{"formula": "HfTi2CN2", "sg": "I4/mmm", "xc": "DFT-PBEsol", "remark": "without LO-TO splitting", "ω_max(Γ) [cm^-1]": 651}